DFT results

wurtzite gallium(III) nitride in P63mc, No. 186, indium–manganese complex (In_Ga–Mn_Ga), q = 0, S = 2, approx. Cs point group; hybrid DFT (HSE06); net spin on all the Ga atoms: 0.10 electrons; net spin on all the In atoms: 0.00 electrons; net spin on all the Mn atoms: 3.80 electrons; net spin on all the N atoms: 0.10 electrons